When SrRb6Br8 (#148) is calculated with r2SCAN+rVV10 shifted to the HSE06 gap, the ordinary index no at 589 nm (E ⊥ c) is 1.66 and the refractive index n in the crystallographic c direction at λ = 589 nm is 1.67.
We ran r2SCAN+U+rVV10 shifted to the HSE06 gap on TlCoCrCl6 (C2) and found that its principal refractive index at 589 nm (4° from a) is 1.97, its n (E ∥ b, λ = 589 nm) is 1.98 and its refractive index at 589 nm nearly normal to the ab plane is 1.99.
We ran r2SCAN shifted to the HSE06 gap on orthorhombic perovskite yttrium orthoscandate and found that its RI at 589 nm (along a) is 2.04, its n (E ∥ b, λ = 589 nm) is 1.99 and its refractive index n in the crystallographic c direction at λ = 589 nm is 2.04.
We ran r2SCAN shifted to the HSE06 gap on HfY2S5 (#62) and found that its RI at 589 nm (along a) is 2.95, its n (E ∥ b, λ = 589 nm) is 3.01 and its refractive index n in the crystallographic c direction at λ = 589 nm is 2.96.
We ran r2SCAN+rVV10 shifted to the HSE06 gap on SnMg2Cs2Te4 (#12) and found that its refractive index at 589 nm nearly normal to the ab plane is 2.87, its principal refractive index at 589 nm (9° from a) is 2.98 and its n (E ∥ b, λ = 589 nm) is 3.04.
We ran r2SCAN+rVV10 shifted to the HSE06 gap on K3Ba2PaS6 (C2/m) and found that its refractive index at 589 nm normal to the ab plane is 2.09, its n (E ∥ b, λ = 589 nm) is 2.17 and its RI at 589 nm (along a) is 2.17.
When RhSbO4 (#30) is calculated with r2SCAN shifted to the HSE06 gap, the RI at 589 nm (along a) is 2.69, the n (E ∥ b, λ = 589 nm) is 2.51 and the refractive index n in the crystallographic c direction at λ = 589 nm is 2.59.
When FeP3O9 (ferric metaphosphate) (#2) is calculated with r2SCAN+U shifted to the HSE06 gap, the index of refraction at 19° to the b-axis for a wavelength of 589 nm is 1.67, the principal refractive index at 589 nm (42° from a) is 1.70 and the principal refractive index at 589 nm (54° from a) is 1.77.